When SrPd4Au2 [I4/mmm, No. 139] is calculated with r2SCAN meta-GGA, the electric field gradient (EFG) Vzz at palladium nuclei is 6.07 ×10²¹ V/m², the palladium electric field gradient (EFG) asymmetry parameter is 0.75, the magnitude of the Pd quadrupole coupling constant is 96.9 MHz and the highest nuclear quadrupole resonance frequency of palladium is 26.7 MHz.

We ran r2SCAN+rVV10 on C17H15NNiO5S [P-1, No. 2] and found that its formation energy per atom is -0.28 eV atom⁻¹.

We ran r2SCAN meta-GGA on MgIrSn [F-43m, No. 216] and found that its unscreened intraband plasma energy is 6.68 eV, its lowest plasmon energy ħω_pl is 4.24 eV, its spectral width of the transmission window above the plasmon is 0.00 eV, its localized surface plasmon resonance quality factor −ε1/ε2 at 633 nm is 0.69, its αs (opaque sample) is 32 % and its visible light transmittance of a 10 nm film is 33 %.

When FeB2 [P6_3/mmc, No. 194] is calculated with r2SCAN meta-GGA, the DOS at the Fermi level is 0.28 per eV per atom.

When MnAuTe2 [R-3m] is calculated with r2SCAN+rVV10, the nearest-neighbour Au–Te distance is 2.57 angstrom and the nearest-neighbour Mn–Te distance is 2.77 angstrom.

When ZrTaCN [R3m, No. 160] is calculated with r2SCAN meta-GGA, the formation energy per atom is -1.24 eV atom⁻¹.

We ran r2SCAN meta-GGA on Ni2Pt2SnSi [P4mm] and found that its unscreened intraband plasma energy is 3.53 eV, its smallest eigenvalue of the unscreened plasma frequency tensor is 3.14 eV, its lowest plasmon energy ħω_pl is 16.95 eV, its localized surface plasmon resonance quality factor −ε1/ε2 at 633 nm is 0.08, its αs (opaque sample) is 44 % and its visible light transmittance of a 10 nm film is 26 %.

We ran r2SCAN meta-GGA on LaY3B24 [P4/mmm] and found that its average net Bader charge per La atom is 1.74 e, its average net Bader charge per Y atom is 1.94 e and its average net Bader charge per B atom is -0.31 e.

When LiBaBiS3 [Pnma, No. 62] is calculated with r2SCAN shifted to the HSE06 gap, the n∞ is 2.73, the high-frequency relative permittivity is 7.46, the refractive index at 589 nm is 3.09, the Δn(λ → ∞) is 0.207, the birefringence at 589 nm is 0.508 and the direct absorption edge (α = 1 μm⁻¹) is 2.35 eV.

We ran r2SCAN meta-GGA on cubic RbClO4 [F-43m, No. 216] and found that its theoretical minimum direct energy gap is 6.14 eV.

When FePt2 [P-62m, No. 189] is calculated with r2SCAN meta-GGA, the size of the spin moment per iron atom with spin-orbit interaction included is 3.36 μB, the size of the spin moment per platinum atom with spin-orbit interaction included is 0.35 μB and the net spin magnetisation including spin-orbit coupling is 3.95 μB per formula unit.

We ran r2SCAN meta-GGA on Rb4TlAc3O8 [R-3m, No. 166] and found that its number of 6d electrons per actinium atom in filled states is 1.2, its occupied Ac 6d band centre relative to the VBM is -1.71 eV, its number of 5f electrons per actinium atom in filled states is 0.5, its occupied Ac 5f band centre relative to the VBM is -1.29 eV, its number of 2p electrons per oxygen atom in filled states is 4.9 and its occupied O 2p band centre relative to the VBM is -1.12 eV.

We ran r2SCAN+rVV10 on CaLaCuTeS2 [Cmcm, No. 63] and found that its electric field gradient (EFG) Vzz at calcium nuclei is -1.84 ×10²¹ V/m², its calcium electric field gradient (EFG) asymmetry parameter is 0.17, its magnitude of the Ca quadrupole coupling constant is 1.82 MHz, its highest nuclear quadrupole resonance frequency of calcium is 0.388 MHz, its electric field gradient (EFG) Vzz at lanthanum nuclei is 7.53 ×10²¹ V/m² and its lanthanum electric field gradient (EFG) asymmetry parameter is 0.20.

We ran r2SCAN meta-GGA on LaY2Rh3 [P-3m1] and found that its PDOS(EF) of lanthanum 5d orbitals per eV per atom of La is 0.34, its PDOS(EF) of lanthanum 4f orbitals per eV per atom of La is 0.034, its PDOS(EF) of yttrium 4d orbitals per eV per atom of Y is 0.34 and its PDOS(EF) of rhodium 4d orbitals per eV per atom of Rh is 0.56.

We ran r2SCAN+U+rVV10 on KHgNiCl6 [C2, No. 5] and found that its average electron effective mass is 4.10 m₀.

We ran GW (G0W0@r2SCAN) on InVO2(SeO3)2 [Pm, No. 6] and found that its theoretical minimum direct energy gap is 3.75 eV, its spectral weight of the quasiparticle peak at the VBM is 0.71, its Z(CBM) is 0.71, its theoretical Eg^SOC is 3.75 eV and its theoretical SOC-corrected minimum direct gap is 3.75 eV.

We ran r2SCAN+rVV10 on Ra3V2Se8 [R-3m, No. 166] and found that its theoretical SOC-corrected minimum direct gap is 1.30 eV.

We ran r2SCAN meta-GGA on BaNiScS3 [P-1, No. 2] and found that its Pugh's ratio B/G is 1.68, its compressional wave velocity is 5.12 km/s, its speed of sound (transverse waves) is 2.95 km/s, its average sound velocity is 3.28 km/s, its θD is 347 K and its glass limit of κ_lat is 0.78 W m⁻¹ K⁻¹.

When BaPdInGa [R3m, No. 160] is calculated with r2SCAN meta-GGA, the electric field gradient (EFG) Vzz at gallium nuclei is 10.8 ×10²¹ V/m², the gallium electric field gradient (EFG) asymmetry parameter is 0.00, the magnitude of the Ga quadrupole coupling constant is 44.7 MHz and the highest nuclear quadrupole resonance frequency of gallium is 22.3 MHz.

We ran r2SCAN+rVV10 on Hg3PuS2Cl6 [C2/m, No. 12] and found that its size of the spin moment per plutonium atom with spin-orbit interaction included is 3.67 μB and its net spin magnetisation including spin-orbit coupling is 3.84 μB per formula unit.

We ran r2SCAN meta-GGA on LaHfZn17 [R3m, No. 160] and found that its real part ε1 of the complex permittivity for 633 nm light is -0.19 and its imaginary dielectric function ε2(633 nm) is 33.

When NaCuMnTe2 [P3m1, No. 156] is calculated with r2SCAN+rVV10 shifted to the HSE06 gap, the n∞ is 2.64, the high-frequency relative permittivity is 6.97, the refractive index at 589 nm is 3.08, the Δn(λ → ∞) is 0.067, the birefringence at 589 nm is 0.246 and the direct absorption edge (α = 1 μm⁻¹) is 2.08 eV.

We ran r2SCAN meta-GGA on LaScPd2 [P4/mmm, No. 123] and found that its DOS at the Fermi level is 0.92 per eV per atom.

When MnTaS4 [Pmn2_1, No. 31] is calculated with r2SCAN+rVV10, the number of 3d electrons per manganese atom in filled states is 5.3, the mean energy of the filled manganese 3d states measured from the Fermi level is -3.96 eV, the number of 5d electrons per tantalum atom in filled states is 3.7, the number of 3p electrons per sulfur atom in filled states is 4.5 and the mean energy of the filled sulfur 3p states measured from the Fermi level is -3.77 eV.

We ran r2SCAN meta-GGA on SrRh2B2 [Fddd, No. 70] and found that its shear modulus is 62.9 GPa, its Young's modulus of elasticity is 166 GPa, its negative ratio of transverse to axial strain is 0.32, its ρ_calc is 6.94 g/cm^3, its B is 151 GPa and its Ranganathan–Ostoja-Starzewski anisotropy index is 0.58.

When LaIrCd [Cmcm, No. 63] is calculated with r2SCAN meta-GGA, the L* is 78, the color coordinate a* is 1, the CIELAB yellow-blue coordinate b* is -2 and the chroma in the CIE L*a*b* colour space is 2.

When Pt3AgB [Imm2, No. 44] is calculated with r2SCAN meta-GGA, the C_abs/V of a small sphere in water (400–700 nm) is 19 μm²/μm³ and the C_abs/V of a small sphere in water (700–1350 nm) is 4.8 μm²/μm³.

We ran r2SCAN meta-GGA on DyNi4Si [Cmmm, No. 65] and found that its ε″ (interband, 3 eV) is 9.1 and its ε″ (interband, 5 eV) is 6.1.

When Sc3Se3S [I4_132, No. 214] is calculated with HSE06 hybrid DFT, the theoretical band gap is 0.00 eV.

When ordered CaIn2.5Ga0.5 [I4/mmm, No. 139] is calculated with r2SCAN meta-GGA, the DOS at the Fermi level is 0.38 per eV per atom.

We ran r2SCAN+rVV10 on As2TeSe6 [C2/m, No. 12] and found that its real part ε1 of the complex permittivity for 633 nm light is 21 and its imaginary dielectric function ε2(633 nm) is 6.6.

When Co2GeF8 [P-1, No. 2] is calculated with r2SCAN+U, the formation energy per atom is -2.45 eV atom⁻¹.